Simulation summary

crystal & case & method & remark & result \\
\hline
hydroxylated wurtzite ZnO(10$\bar{1}$0) with 3.0 terminal OH, 3.0 bridging OH and 3.0 H$_2$O per nm² & reaction O-H* + Ti(OiPr)4 → O-Ti(OiPr)3* + iPrOH (first ligand exchange), periodic surface cell, 1.34 nm² & rev-vdW-DF2//r2SCAN+rVV10 & r2SCAN+rVV10 missed its lab check on barriers; crowded by its periodic images & energy barrier measured from the adsorbed state 0.22 eV; ΔE$_{TS}$ with reactants at infinite separation as reference -0.96 eV \\
Ge(001)-(2×1), bare except at the reaction site & reaction CH3* + H* → CH4(g) (recombinative desorption) at neighbouring atoms of two dimers in one row (Ge-CH3 and Sn-H), periodic surface cell, 2.56 nm² & r2SCAN+rVV10 & this method missed its lab check on barriers & activation energy barrier (E$_a$) 2.42 eV; activation energy of the reverse reaction starting from the adsorbed products 2.08 eV \\
low-cristobalite SiO$_2$(101) carrying 4.9 single (Q³) SiOH groups per 100 Å² & reaction Sn-O-H* + InMe3 → Sn-O-InMe2* + CH4 (next cycle's ligand exchange; following O-H* + SnCl4 → O-SnCl3* + HCl and then O-SnCl3* + H2O → O-SnCl2(OH)* + HCl and then O-SnCl2(OH)* + H2O → O-SnCl(OH)2* + HCl and then O-SnCl(OH)2* + H2O → O-Sn(OH)3* + HCl; the grafted Sn is bonded to one O and one OH of the surface), slab area 1.63 nm² per cell & HSE06-D3(BJ)//r2SCAN+rVV10 with a ωB97M-V cluster correction & r2SCAN+rVV10 missed its lab check on barriers; other bonds change too; the starting surface has a lower form & reaction barrier with respect to the adsorbed initial state 0.87 eV; saddle-point energy relative to the reactant asymptote -0.18 eV; E$_a$,rev (from adsorbed products) 1.71 eV; overall barrier for reaction and desorption, taken as the largest uphill energy difference from any earlier to any later state 0.87 eV \\
clean InN(0001)-(2×2) with In adatoms & reaction NH2N(CH3)2(g) → NH2* + N(CH3)2* (dissociative adsorption; NH2 goes to the In rest atom and N(CH3)2 to the In adatom) at an adatom and the nearest rest atom (bare In and bare In), periodic surface cell, 1.30 nm² & rev-vdW-DF2//r2SCAN+rVV10 & r2SCAN+rVV10 missed its lab check on barriers; its electronic state is in doubt; the surface has already gained unpaired spins & energy barrier measured from the adsorbed state 0.77 eV \\
Ge(110) with a monolayer of H (one on each outermost Ge atom) & etch step (*Ge)(*GeH)2Ge(CH3) + HCl(g) → (*Ge)(*GeH)GeCl(CH3) + *GeH2 (HCl breaking the Ge-Ge chain bond), supercell cross-section 1.36 nm² & RPBE//r2SCAN+rVV10 & r2SCAN+rVV10 missed its lab check on barriers; a lower path may exist & activation energy E$_a$ with respect to the adsorbed reactant state 1.96 eV; saddle-point energy relative to the separated-reactant asymptote 2.03 eV; activation energy of the reverse reaction 0.37 eV; overall reaction barrier, taken as the greatest climb from any state to one after it 2.03 eV \\
ZnF2(110) & ligand transfer F* + B(CH3)3 → CH3* + BF(CH3)2, which hands CH3 to a top Zn atom (originally bonded to 5 F), 1.65 nm² cell & ωB97M-V//r2SCAN+rVV10 & r2SCAN+rVV10 missed its lab check on barriers & energy barrier from the adsorbed state 1.10 eV; saddle-point energy relative to the separated reactants 0.30 eV; E$_a$,rev (from the adsorbed products) 0.47 eV; effective barrier including desorption, defined as the largest rise from any state to a later state 1.44 eV \\
Si(100)-(2×1), with one H on each dimer atom & etch step (*Si)2(*SiH)Si• + CH2F2(g) → (*Si)2(*SiH)SiF + CH2F(g) (the dangling bond taking F from CH2F2), 1.18 nm² cell & HSE06-D3(BJ)//r2SCAN+rVV10 & this method missed its lab check on barriers; semilocal DFT tends to lower or remove radicals' barriers & activation energy E$_a$ with respect to the adsorbed reactant state 1.24 eV; saddle-point energy relative to the separated-reactant asymptote 1.06 eV; reverse barrier height measured from the adsorbed product state 1.72 eV; overall reaction barrier, taken as the greatest climb from any state to a later one on the energy profile including desorption 1.24 eV \\
(2×1)-reconstructed Si$_{0.5}$Ge$_{0.5}$(100) surface with each dimer atom terminated by one hydrogen atom & etch step (*Si)2GeH2 → the surface without it + GeH2(g) (GeH2 leaving; once the site has reacted with 1 H2), at the Ge that starts bonded to H at 1.53, H at 1.54, Si at 2.39 and Si at 2.40 Å, whose 2.40 Å bond breaks, whose 2.39 Å bond breaks, 1.22 nm² cell & HSE06-D3(BJ)//r2SCAN+rVV10 & r2SCAN+rVV10 missed its lab check on barriers; no saddle was found; one random arrangement of the alloy & activation energy barrier 4.53 eV \\